DFT results

* C11b MoSi2(110) / about 10 Å of melt-quenched TaN / C11b MoSi2(110) junction, most stable of 3 small samples, stacking sequence given bottom to top, close-packed rows aligned: RPBE (remark: the same calculation in r2SCAN missed its lab check; a learned potential made the glass) unrelaxed work of separation at the weakest rigid cut 3.33 J/m², work of separation with relaxation, at the weakest rigid cut 2.10 J/m², rigid work of separation (between the lower MoSi2 and the TaN) 3.95 J/m², rigid work of separation (between the TaN and the upper MoSi2) 3.33 J/m²